Computed values

ωB97M-V//ωB97X-D3(BJ) predicts that the gas-phase dissociation MeOCH2CH2OMe⁺ → CH3OCH2CH2OCH2⁺ (rearranged) + H (parent molecule: 1,2-dimethoxyethane) (remark: not checked against measurements) has an E_diss at 0 K of 1.31 eV.
r²SCAN-D4//ωB97X-D3(BJ) gives the gas-phase ion-pair formation e⁻ + SiF3(NEt2) → SiF3⁻ + NEt2⁺ (rearranged) + e⁻ (remark: not checked against measurements) a reaction threshold energy from thermochemistry at 0 K of 7.25 eV.